Computed values

crystal & system & theory & remark & energy of the final state with respect to the neutral dangling bond plus free H2S [eV] \\
\hline
SiO2 on Si0.75Ge0.25(110) strained to Si & Si dangling bond (backed by three Si, a centre of the Pb family) near the interface, 0.9 Å into the Si0.75Ge0.25 from interface 1, total charge 0, reaction: Si• + H2S → Si-SH + H & HISS & one path at one site in one model; the bonds that change differ from those named; the released atom ends up bonded, not free; the products have a lower arrangement; not checked against measurements & 0.64 \\